First-principles data

crystal  symmetry  case  functional  remark  result  experiment
BiOS2Te  P4/nmm  -  DFT-PBEsol  -  calculated bandgap 0.0 eV  -
Ag3Ca2Sc  P4/mmm  point defect In_Ag (14-fold site), 1 in every 12 substituted  r²SCAN+D3(BJ)-ATM  -  mean density of states in a window of roughly ±0.4 eV centred on EF 0.680 states/eV per atom  -
(110)-oriented ThSi2-type yttrium disilicide surface  I41/amd  film thickness 5.5 Å  DFT (r2SCAN)  -  electron work function 3.9 eV  YSi2 (phase not stated): work function = 3.48 eV (thermionic emission)
AlCo3Y2  R-3m  -  DFT (LDA)  -  mean density of states in a window of roughly ±0.4 eV centred on EF 1.148 states/eV per atom  -
La5MgSc2  I4mm  -  DFT-PBEsol  -  mean density of states in a window of roughly ±0.4 eV centred on EF 1.335 states/eV per atom  -
(100)-oriented GeSbV surface  P4/nmm  film thickness 9.0 Å  hybrid DFT (HSE06)  -  magnetic moment 0.3 μB per atom  -
C3Hf2Nb  I4/mmm  neutral point defect V_Hf, 30 atoms per supercell, pure elements as reference  mBEEF  doubtful: it includes the strain energy of another functional's geometry  formation energy 7.6 eV  -
(0001)-oriented Cu3MgNi2 surface  R-3m  film thickness 18.8 Å  HSEsol  doubtful  mean density of states in a window of roughly ±0.2 eV centred on EF 0.453 states/eV per atom  -
ordered SbGaS0.5Te1.5Se  Cm  -  rev-vdW-DF2  doubtful: the cell and its end members may not have kept one structure  energy relative to the composition-weighted average of Sb2Ga2SSe5 and Sb2Ga2STe5 in their Cm forms 17.80 meV per atom  -
SrMg2P2  P-3m1  (11-20) surface, 6.4 Å film  SevenNet-l3i5 (machine-learned potential)  -  E_surf 0.8 J m-2  -
PdPt2Sr6  P-31m  -  DFT-PBEsol  -  calculated bandgap 0.0 eV  -
ordered Cs0.5Na0.5Mg0.75Cd0.25Sb  Cm  -  SevenNet-0 (machine-learned potential)  -  Voigt–Reuss–Hill shear modulus 8.89 GPa; E_VRH 22.62 GPa; ω_max(Γ) of the simulation cell 239.9 cm⁻¹; energy relative to the composition-weighted average of CsNaCd2Sb2 and CsNaMg2Sb2 in their P-3m1 forms 0.436 meV per atom; ν_VRH 0.273; longitudinal wave speed cL in a polycrystal 2.676 km s⁻¹  -